Simulation summary

Sc5Se4 (I4/m), tellurium-on-selenium substitution, substitution level 1/12 by hybrid DFT (HSE06) => substitution energy 0.87 eV
RbTe (P-62m), bismuth-on-tellurium substitution (site 2 of 2), substitution level 1/18 by MACE-MPA-0 (machine-learned potential) (remark: doubtful) => substitution energy 1.42 eV
CaNi2Cu4 (I4/mmm), gold-on-nickel substitution, substitution level 1/8 by hybrid DFT (HSE06) => substitution energy -0.80 eV
Cd2Hg2SeTe3 (Pmm2), Au substituting for Hg, 1 in 8 by MS0 (remark: doubtful: it includes the strain energy of another functional's geometry) => substitution energy 0.77 eV
YSc2GaN4 (Pm), magnesium-on-scandium substitution (site 2 of 2), substitution level 1/8 by DFT (LDA) (remark: doubtful: it includes the strain energy of another functional's geometry) => substitution energy 3.85 eV
TaCo2P2 (P-3m1), tellurium-on-phosphorus substitution, substitution level 1/12 by TM (remark: doubtful: it includes the strain energy of another functional's geometry) => substitution energy 3.03 eV
Ti2Pd3In (P-3m1), Zn substituting for Pd (next to 1 In, 6 Pd and 7 Ti), 1 in 18 by SevenNet-0 (machine-learned potential) => substitution energy 0.37 eV
Ag2Ga3Al6 (R-3m), cadmium-on-gallium substitution (site 1 of 2), substitution level 1/12 by DFT (r2SCAN) => substitution energy 0.34 eV
CuGa3As2Te2 (P-4m2), sulfur-on-arsenic substitution, substitution level 1/8 by DFT (r2SCAN) (remark: doubtful) => substitution energy 0.49 eV
Sc3InAl2N6 (Pmmm), Sn substituting for Al, 1 in 8 by DFT (r2SCAN) => substitution energy 3.84 eV
Sn4SSe7, Cl substituting for Se (site 7 of 7) in a sheet, 1 in 21 by MACE-MPA-0 (machine-learned potential) => substitution energy -0.88 eV
MoCu3Te4 (P-43m), phosphorus-on-tellurium substitution, substitution level 1/16 by r2SCAN+SOC (remark: doubtful: it includes the strain energy of another functional's geometry) => substitution energy -0.48 eV